Computed values

When YSb (yttrium monoantimonide) (Immm) is calculated with PW91, the theoretical band gap is 0.00 eV. We ran MACE-MPA-0 (machine-learned potential) on ordered NbZr0.5Ti0.5O4 (Pm) and found that its shear modulus (Hill average) is 57.53 GPa, its Young's modulus (Hill average) is 151.0 GPa, its highest zone-centre vibration of the computed cell is 556.8 cm⁻¹, its Poisson's ratio (Hill average) is 0.312, its longitudinal speed of sound in a polycrystal is 6.099 km/s and its transverse speed of sound in a polycrystal is 3.189 km/s. We ran AM05 on NiRu (P4/mmm) and found that its volume is 11.9 Å³ per atom. When the (100) surface of Ru2CSi (P21) (13.2 Å film) is calculated with DFT-PBE, the work function is 4.25 eV. When a Co-on-Ru substitution (Co_Ru) in Ru2Ni (P-3m1) (dopant: Co, 25%) is calculated with DFT-r2SCAN, the density of states within about 0.4 eV of the Fermi level is 1.153 states/eV per atom, the spin polarisation near the Fermi level is -12.89 %, the net spin moment of the cell is 3.584 μB and the largest spin moment on one atom is 2.030 μB. We ran DFT-PBEsol on ordered Ta0.5Nb0.5N (Cmc21) (remark: without LO-TO splitting) and found that its top optical phonon is 584 cm⁻¹. When ordered Sn0.5Ge0.25Si0.25 (P-4m2) (+0.5% biaxial strain in the (001) plane) is calculated with DFT-r2SCAN, the theoretical widest gap near the Fermi level is 0.255 eV and the theoretical gap between filled and empty levels is 0.255 eV. When a slab cut parallel to the (001) plane of PdAg2 (~9 Å thick ({110} of the parent cubic lattice)) is calculated with DFT (LDA), the density of states at the Fermi level is 0.289 states/eV per atom.